Simulation summary

crystal & symmetry & method & net magnetic moment [μB per atom] \\
\hline
La8Co4O17 & C2 & PBE+U & 0.34 \\